Computed values

| compound | space group | case | theory | remark | result |
|---|---|---|---|---|---|
| Ca2RuNbO6 | P4/mmm, No. 123 | - | GGA-PBE | - | electronic density of states near the Fermi level (within about 0.2 eV) 0.243 states/eV per atom; maximum local spin moment 0.866 μB |
| Ga5AlP5As | Cm, No. 8 | under 0.5 GPa | GGA-PBE | doubtful | average electron effective mass 0.24 m0 |
| InSn2N | P63/mmc, No. 194 | - | MACE-MPA-0 (machine-learned potential) | - | ΔE_f 0.31 eV/atom |
| MnP-type nickel monosilicide | - | - | GGA-PBEsol | - | longest Si bond length in the first coordination shell 2.663 Å |
| SrCaZrTiO6 | I-4, No. 82 | - | GGA-PBE | - | theoretical E_gap 2.81 eV |
| NaLuTi2O6 | Amm2, No. 38 | - | GGA-PBE | - | ΔE_f -2.98 eV/atom |
| InC | Fm-3m, No. 225 | - | MACE-MPA-0 (machine-learned potential) | without LO-TO splitting | highest Γ-point phonon frequency 235 1/cm |
| Al4Se3S | P3m1 | +3% biaxial strain in the (0001) plane | PBE+D3(BJ) | - | static relative permittivity 8.6 |
| Sc2In3AlN6 | Pmm2, No. 25 | under 4 GPa | AM05 | - | harmonic average of the effective mass of holes over crystal directions 0.473 m0 |
| Mo6SbSe8 | R-3, No. 148 | - | GFN1-xTB (tight binding) | - | electronic density of states near the Fermi level (within about 0.4 eV) 0.602 states/eV per atom; shear modulus (VRH average) 29.26 GPa; Young's modulus (Voigt–Reuss–Hill average) 75.32 GPa; elastic stiffness constant C11 90.49 GPa; elastic stiffness constant C12 36.50 GPa; elastic stiffness constant C13 31.25 GPa |
| CoAl | R-3m | -0.5% biaxial strain in the (0001) plane | GGA-PBE | doubtful | electronic density of states near the Fermi level (within about 0.2 eV) 0.863 states/eV per atom |
| PdCoTe2Se2 | P2/m | - | GGA-PBEsol | - | V/N 20.6 Å³/atom |